DFT results

PBE+D3(BJ) predicts that an isolated sheet of PtSSe (remark: doubtful) has an ionization energy of 5.61 eV.
HSE06@PBE predicts that a sheet of WSSe (remark: doubtful) has an ionization energy of 6.01 eV.
PBE+D3(BJ) predicts that an isolated sheet of GaInTe2 (2L, θ = 180°, Te atop Ga) (remark: doubtful) has an ionization energy of 4.89 eV.
HSE06 gives an isolated sheet of molybdenum ditelluride (MoTe2) (bilayer, 0° twist, Te atop Te) an ionization energy of 5.20 eV.
HSE06 gives an isolated sheet of molybdenum disulfide (MoS2) (bilayer, 180° twist, S above a hollow site) an ionization energy of 5.87 eV.
LDA gives a sheet of SnS2 (two layers, parallel, S over Sn) an ionization energy of 6.90 eV.
PBE+D3(BJ) predicts that an isolated sheet of tungsten disulfide (WS2) (bilayer, 0° twist, S atop S) has an ionization energy of 5.49 eV.
vdW-DF-cx predicts that an isolated sheet of Bi2SeTe2 (2L, θ = 180°, Te atop Se) (remark: doubtful) has an ionization energy of 5.14 eV.
LDA gives an isolated sheet of GeHgSe2 (bilayer, 0° twist, Se atop Se) (remark: doubtful) an ionization energy of 5.71 eV.
PBE+D3(BJ) gives an isolated sheet of indium monosulfide (InS) (bilayer, 0° twist, S atop S) an ionization energy of 6.20 eV.
PBE+D3(BJ) predicts that an isolated sheet of BiSbSeTe2 (2L, θ = 180°, Te atop Se) (remark: doubtful) has an ionization energy of 4.80 eV.
HSE06 predicts that a sheet of WTe2 (two layers, parallel, Te over a hollow) (remark: doubtful) has an ionization energy of 4.96 eV.
PBE+D3 gives an isolated sheet of GaInS2 (2L, θ = 180°, S atop Ga) (remark: doubtful) an ionization energy of 5.71 eV.
r²SCAN predicts that an isolated sheet of SbScSe2Te (2L, θ = 180°, Te atop Se) (remark: doubtful: the smearing may have much effect on the result) has an ionization energy of 3.92 eV.
PBE+D3(BJ) predicts that an isolated sheet of BrPZn2 (2L, θ = 180°, Br atop Zn) (remark: doubtful) has an ionization energy of 4.05 eV.
LDA gives an isolated sheet of tin diselenide (SnSe2) (2L, θ = 180°, Se atop Se) an ionization energy of 6.09 eV.
HSE06+D3(BJ) gives an isolated sheet of Bi2SSe2 (bilayer, 0° twist, Se atop S) an ionization energy of 5.93 eV.
revPBE+D3(BJ)+SOC predicts that a sheet of CdI2 (two layers, parallel, I over Cd) has an ionization energy of 5.80 eV.
PBE+D3(BJ) gives a sheet of BiSbSe2Te (two layers, turned 180°, Se over Se) an ionization energy of 5.42 eV.
HSEsol predicts that an isolated sheet of gallium telluride (GaTe) (bilayer, 180° twist, Te above a hollow site) has an ionization energy of 5.21 eV.
HSE06 predicts that an isolated sheet of BiSbSe3 (untwisted bilayer, Se over a subsurface Se site of the other layer) (remark: doubtful) has an ionization energy of 5.72 eV.
r²SCAN predicts that an isolated sheet of BiSbTe3 (untwisted bilayer, Te over a subsurface Te site of the other layer) (remark: doubtful) has an ionization energy of 4.97 eV.
PBEsol+D3(BJ) predicts that an isolated sheet of GaInSe2 (remark: doubtful) has an ionization energy of 5.88 eV.
rev-vdW-DF2 gives an isolated sheet of GST124 (GeSb2Te4) (remark: doubtful) an ionization energy of 4.76 eV.